Crystal	Symmetry	Method	Result	lab value
NaLaMgWO6	F-43m	DFT (r2SCAN)	density 6.46 g/cm³; cohesive energy 6.01 eV/atom	-
NaMnO2	C2/c	DFT (r2SCAN)	density 4.34 g/cm³; energy above competing phases 39 meV/atom; cohesive energy 4.53 eV/atom	NaMnO2 (β, Pmmn): density = 4.2 g/cm³
La2Sn2O5	Cmme	r2SCAN+rVV10	density 5.44 g/cm³; energy above competing phases 170 meV/atom; cohesive energy 5.92 eV/atom	-
MnNi4Be2Ga	P4/nmm	DFT (r2SCAN)	density 7.59 g/cm³; energy above competing phases 21 meV/atom; cohesive energy 4.44 eV/atom; states at Fermi level 0.35 per eV per atom	-
Sc2GaTiO5	P21/m	r2SCAN+U	density 4.38 g/cm³; energy above competing phases 252 meV/atom	-
Y2AgNiO5	P3	r2SCAN+U	density 5.88 g/cm³; energy above competing phases 63 meV/atom; states at Fermi level 0.10 per eV per atom	-
PtAu2MoO6	C2/c	DFT (r2SCAN)	density 8.39 g/cm³; energy above competing phases 98 meV/atom; cohesive energy 4.46 eV/atom	-
Mn3B	P42/n	DFT (r2SCAN)	density 7.09 g/cm³; energy above competing phases 64 meV/atom; cohesive energy 4.14 eV/atom; states at Fermi level 0.45 per eV per atom	-
Si2CO6	P42/mnm	r2SCAN+rVV10	density 2.19 g/cm³; energy above competing phases 202 meV/atom; cohesive energy 6.12 eV/atom	-
KNbSe2	P63/mmc	r2SCAN+rVV10	density 5.33 g/cm³; energy above competing phases 7 meV/atom; cohesive energy 4.47 eV/atom	-
Zn3O2S	P3	r2SCAN+rVV10	density 5.14 g/cm³; cohesive energy 3.67 eV/atom	-
LiMnVO4	Pnma	r2SCAN+U+rVV10	density 3.70 g/cm³	-
In6B	P1	DFT (r2SCAN)	density 6.44 g/cm³; cohesive energy 2.90 eV/atom; states at Fermi level 0.22 per eV per atom	-
MnO	P63/m	r2SCAN+U	density 3.68 g/cm³; energy above competing phases 101 meV/atom	MnO (manganosite, Fm-3m): density = 5.36 g/cm³ (specific gravity of mineral)
Gd3Nb4O3	I4/mmm	DFT (r2SCAN)	density 8.69 g/cm³; energy above competing phases 347 meV/atom; cohesive energy 6.15 eV/atom; states at Fermi level 0.69 per eV per atom	-
VRhGa2	P21	DFT (r2SCAN)	density 8.38 g/cm³; energy above competing phases 105 meV/atom; cohesive energy 4.36 eV/atom; states at Fermi level 0.06 per eV per atom	-